Computed values

Task: estimate the r2SCAN result for MnCoAl5 in Cmcm, no. 63.
Answer: incompressibility 116 GPa

Q: What does r2SCAN give for the (10-11) surface of CsLaSe2 in R-3m?
A: The surface energy σ is 0.44 J/m^2.

Q: What does r2SCAN give for CaGa5O8 in F-43m, no. 216?
A: The magnetic moment is 0.00 Bohr magnetons per atom.

Task: estimate the r2SCAN result for Mg2Pd3Sb in P-3m1, no. 164.
Answer: enthalpy of formation -0.65 eV/atom

Q: What does r2SCAN+rVV10 give for RbHfSe2 in P-3m1?
A: The mean atomic volume is 26.1 Å³/atom.

Q: What does r2SCAN give for NaCdSbS3 in C2/c, no. 15?
A: The mean atomic volume is 23.6 Å³/atom.

Task: estimate the r2SCAN result for NiRhSn4 in P4/mmm, no. 123.
Answer: r2SCAN resistivity of a square wire of width 8 nm at 300 K 31.5 micro-ohm cm

Q: What does G0W0 with the Wannier-Mott model (from r2SCAN) give for CdAl4Sb4S in R3m, no. 160 (remark: with the binding by the Wannier-Mott model)?
A: The theoretical optical energy gap from BSE on top of G0W0 is 1.54 eV and the G0W0-BSE energy of the first direct exciton is 1.54 eV.

Task: estimate the AMSET, without screening, in r2SCAN with spin-orbit coupling result for Zn3BeTe4 in P-43m, no. 215 (temperature: 900, carriers: electrons, doping: 19).
Answer: n-type Seebeck coefficient S (10¹⁹ cm⁻³, 900 K, AMSET) -461 uV/K

Q: What does r2SCAN, Reuss's bound at 300 K give for TaMo3Ga2C2 in P3m1, no. 156?
A: The bulk modulus (Reuss bound) at 300 K calculated with r²SCAN is 193.4 GPa.

Q: What does the bands' velocities (r2SCAN, with PBEsol's spin-orbit correction) give for Zr2Ta2C3 in R-3m (spin-orbit: if heavy)?
A: The plasma energy ħω_p calculated with r2SCAN, including any SOC shift is 3.71 eV.

Task: estimate the Boltzmann equation in PBEsol result for GaSi2Sb in I-42d, no. 122 (temperature: 300).
Answer: directionally averaged lattice thermal conductivity κl at 300 K from the phonon BTE with PBEsol force constants 42.92 W/m·K, smallest principal value of the PBEsol BTE lattice thermal conductivity tensor at 300 K 39.58 W/m·K, ratio of κph in the most conductive direction to that in the least conductive (300 K, Boltzmann equation, PBEsol) 1.13, mean relative phonon linewidth at 300 K (BTE, PBEsol) 0.30 % and ratio of off-diagonal to total phonon thermal conductivity at 300 K in a PBEsol BTE calculation 0.38 %

Task: estimate the Boltzmann equation in r2SCAN+rVV10 result for Zn2TeS in R3m.
Answer: off-diagonal share of the lattice thermal conductivity at 300 K from r2SCAN Boltzmann transport 1.00 %, max-to-min anisotropy ratio of the phonon thermal conductivity at 300 K from r²SCAN BTE calculations 1.13, lowest directional κL at 300 K (r2SCAN, phonon BTE) 9.54 W/m·K, mean relative phonon linewidth at 300 K (BTE, r2SCAN) 2.20 % and average lattice thermal conductivity at 300 K (r2SCAN+rVV10) 10.4 W/m·K

Task: estimate the anisotropic Eliashberg theory in r2SCAN result for Sc5SiSe5 in Cm, no. 8 (spin-orbit: if heavy).
Answer: Tc (anisotropic Eliashberg, r2SCAN, any SOC correction included) 0.0 K

Task: estimate the r2SCAN result for ScTi2N2 in R-3m, no. 166.
Answer: magnetic moment 0.00 Bohr magnetons per atom

Q: What does perturbation theory (r2SCAN) give for sulvanite Cu3NbSe4 in P-43m (temperature: 600, bands: hse06, carriers: holes, doping: 19)?
A: The ε∞ (AMSET input) is 7.2.

Q: What does r2SCAN+rVV10 give for ScPtGe in Pnma, no. 62?
A: The mean atomic volume is 17.2 Å³/atom.

Task: estimate the r2SCAN result for barium carbide (BaC2) in C2/c, no. 15.
Answer: mean atomic volume 23.7 Å³/atom

Q: What does r2SCAN give for NaSc3Se4(01-18) surface in R-3m, no. 166?
A: The surface energy σ is 0.43 J/m^2.

Task: estimate the Boltzmann equation in r2SCAN+rVV10 result for zirconium disulfide (ZrS2) in P-3m1, no. 164.
Answer: off-diagonal share of the lattice thermal conductivity at 300 K from r2SCAN Boltzmann transport 0.85 %, max-to-min anisotropy ratio of the phonon thermal conductivity at 300 K from r²SCAN BTE calculations 4.83, lowest directional κL at 300 K (r2SCAN, phonon BTE) 3.46 W/m·K, mean relative phonon linewidth at 300 K (BTE, r2SCAN) 3.83 % and average lattice thermal conductivity at 300 K (r2SCAN+rVV10) 12.28 W/m·K
Measurements on ZrS2 (P-3m1) find a thermal conductivity of 2.22 W/(m K).

Q: What does r2SCAN give for CdSnAsP in I2_12_12_1, no. 24?
A: The theoretical Kane energy at the minimum direct band gap is 4.08 eV.

Task: estimate the derived from AMSET without the carriers' screening of phonons (r2SCAN's bands fitted to HSE06's, with spin-orbit coupling), and from the phonons' Boltzmann equation (r2SCAN+rVV10) result for As2OS2 in P-1.
Answer: dimensionless figure of merit at 600 K, optimised over electron concentration, with the phonon thermal conductivity scaled from 300 K 0.282

Task: estimate the r2SCAN result for Cs2GeSe3 in C2/m.
Answer: ε_elec from r2SCAN 3.97

Task: estimate the r2SCAN+rVV10, Reuss's bound at 300 K result for Ta3Te4Se2 in C2/m, no. 12.
Answer: bulk modulus (Reuss bound) at 300 K calculated with r²SCAN 26.0 GPa

Q: What does r2SCAN give for BeZnGe2As4 in I-4, no. 82?
A: The lattice thermal conductivity along the a axis at 300 K from the Boltzmann transport equation with r2SCAN is 28.86 W/m·K, the κL along b at 300 K (r2SCAN, phonon BTE) is 28.86 W/m·K, the κph ∥ c (300 K, BTE, r2SCAN) is 25.29 W/m·K, the κ-weighted median phonon MFP (r2SCAN, BTE, 300 K) is 290.1 nm, the isotopically pure average lattice thermal conductivity at 300 K (r2SCAN, BTE) is 28.98 W/m·K and the four-phonon scattering fraction for heat-carrying modes at 300 K from the Boltzmann transport equation with r2SCAN is 7.8 %.

Q: What does strained cells' levels (r2SCAN, without spin-orbit coupling) give for ZrSnO4 in P2/c, no. 13 (temperature: 900, bands: hse06, carriers: holes, doping: 19)?
A: The valence-band deformation potential is 2.1 eV.

Q: What does Boltzmann equation in r2SCAN+rVV10, with Mg's mass set to 112.4 give for ordered Mg0.75Zn0.25Se in P-43m, no. 215 (temperature: 300, mass of: Mg, mass: 112.4)?
A: The relative coherence contribution to the lattice thermal conductivity at 300 K (BTE, r2SCAN, one element's mass changed) is 1.86 %, the 4-phonon to total scattering rate ratio τ_4ph⁻¹/τ_tot⁻¹ for heat-carrying modes with one element's mass rescaled (phonon BTE, r2SCAN, 300 K) is 12.5 %, the mean free path above which phonons carry half of the heat at 300 K (Boltzmann transport equation, r²SCAN, altered mass for one element) is 128.2 nm, the BTE-calculated LTC along the a axis at 300 K using r2SCAN with one element assigned a different mass is 10.26 W/m·K, the b-direction κph at 300 K from the Peierls–Boltzmann equation at the r²SCAN level, with one element assigned a different atomic mass is 10.26 W/m·K and the r²SCAN Boltzmann transport lattice thermal conductivity κ_lat along c at 300 K with an artificial mass for one element is 10.26 W/m·K.

Task: estimate the r2SCAN+rVV10 result for Ba5Zn6 in Cmmm, no. 65.
Answer: incompressibility 24 GPa

Q: What does PBEsol give for Ca5Si2Sb in I4/mcm, no. 140?
A: The incompressibility is 44 GPa.

Q: What does HSE06+D3 give for Sb2Se3 in Pnma?
A: The theoretical min. direct gap is 1.35 eV, the density ρ is 6.22 g cm⁻³ and the energy relative to competing phases is -53 meV/atom.
Experiment gives it a smallest direct gap of 1.22 eV and a density of 5.81 g/cm³ (300 K).

Q: What does r2SCAN+rVV10 give for Ga4TeSe3 in P63mc?
A: The highest principal lattice thermal conductivity (LTC) at 300 K from an r2SCAN phonon BTE calculation is 17.88 W/m·K.

Task: estimate the HSE06+D3 result for lanthanum sulfide bromide (LaSBr) in Pbca, no. 61.
Answer: mean atomic volume 28.2 Å³/atom